Calculated properties

According to HSEsol, a (100) slab of ScPd2Cu (I4/mmm) (film 4.0 angstroms in thickness) has a density of states within about 0.2 eV of the Fermi energy of 0.407 states/eV per atom.